r2SCAN meta-GGA gives Cr6Ge6Ho in Amm2 an orbital-resolved DOS at E_F for Ho 5d (eV⁻¹ per Ho atom) of 0.36, an orbital-resolved DOS at E_F for Cr 3d (eV⁻¹ per Cr atom) of 0.44, an orbital-resolved DOS at E_F for Ge 4s (eV⁻¹ per Ge atom) of 0.022 and an orbital-resolved DOS at E_F for Ge 4p (eV⁻¹ per Ge atom) of 0.12.
r2SCAN meta-GGA gives CoMo4Ta5 in P4/mmm an orbital-resolved DOS at E_F for Ta 5d (eV⁻¹ per Ta atom) of 0.50, an orbital-resolved DOS at E_F for Mo 4d (eV⁻¹ per Mo atom) of 0.65 and an orbital-resolved DOS at E_F for Co 3d (eV⁻¹ per Co atom) of 0.43.
r2SCAN meta-GGA gives N8ScZr6 in Fm-3m an orbital-resolved DOS at E_F for Sc 3d (eV⁻¹ per Sc atom) of 0.042, an orbital-resolved DOS at E_F for Zr 4d (eV⁻¹ per Zr atom) of 0.28 and an orbital-resolved DOS at E_F for N 2p (eV⁻¹ per N atom) of 0.071.
r2SCAN meta-GGA gives In7Ni4Y3 in C2/m an orbital-resolved DOS at E_F for Y 4d (eV⁻¹ per Y atom) of 0.62, an orbital-resolved DOS at E_F for Ni 3d (eV⁻¹ per Ni atom) of 0.45, an orbital-resolved DOS at E_F for In 5s (eV⁻¹ per In atom) of 0.038 and an orbital-resolved DOS at E_F for In 5p (eV⁻¹ per In atom) of 0.33.
r2SCAN meta-GGA predicts that As2IrTi6 in P-62m has an orbital-resolved DOS at E_F for Ti 3d (eV⁻¹ per Ti atom) of 0.86, an orbital-resolved DOS at E_F for Ir 5d (eV⁻¹ per Ir atom) of 0.25, an orbital-resolved DOS at E_F for As 4s (eV⁻¹ per As atom) of 0.005 and an orbital-resolved DOS at E_F for As 4p (eV⁻¹ per As atom) of 0.043.
r2SCAN meta-GGA gives AlCCo2Y in Cmcm an orbital-resolved DOS at E_F for Y 4d (eV⁻¹ per Y atom) of 0.39, an orbital-resolved DOS at E_F for Co 3d (eV⁻¹ per Co atom) of 0.75, an orbital-resolved DOS at E_F for Al 3p (eV⁻¹ per Al atom) of 0.22 and an orbital-resolved DOS at E_F for C 2p (eV⁻¹ per C atom) of 0.25.
r2SCAN meta-GGA gives AlMn3Pt4 in I4/mmm an orbital-resolved DOS at E_F for Mn 3d (eV⁻¹ per Mn atom) of 0.13, an orbital-resolved DOS at E_F for Pt 5d (eV⁻¹ per Pt atom) of 0.10 and an orbital-resolved DOS at E_F for Al 3p (eV⁻¹ per Al atom) of 0.17.
r2SCAN meta-GGA predicts that ScSeTeY in R3m has an orbital-resolved DOS at E_F for Y 4d (eV⁻¹ per Y atom) of 0.21, an orbital-resolved DOS at E_F for Sc 3d (eV⁻¹ per Sc atom) of 0.22, an orbital-resolved DOS at E_F for Te 5s (eV⁻¹ per Te atom) of 0.003, an orbital-resolved DOS at E_F for Te 5p (eV⁻¹ per Te atom) of 0.016 and an orbital-resolved DOS at E_F for Se 4p (eV⁻¹ per Se atom) of 0.013.